Computed values

Crystal; Space group; Method; Volume [Å^3/atom]
In4AlP5; I-4m2; r2SCAN; 25
Li2RuSnO6; Pnn2; r2SCAN; 11
VNi6In; P4/mmm; r2SCAN; 12
Ba2SrCa; F-43m; r2SCAN; 56